silicon-rich hydrogenated amorphous silicon nitride (SiN:H) with 13% H (modelled as Si52N56H16), reaction Si-H + HF → Si-F + H2 of one molecule with one Si-H bond, at one 1.47 Å bond picked as typical, with the attacked Si bonded to 1 H and 3 N, and the leaving H to 1 Si by r²SCAN+rVV10 (remark: this method missed its lab check on reaction energies; the glass is a bond-switching model) -> reaction free energy ΔG (T = 25 °C, p = 1 bar for each gas, byproduct desorbed into the gas) -1.44 eV, reaction free energy ΔG (T = 400 °C, p = 1 bar for each gas, byproduct desorbed into the gas) -1.37 eV, reaction free energy ΔG (T = 900 °C, p = 1 bar for each gas, byproduct desorbed into the gas) -1.29 eV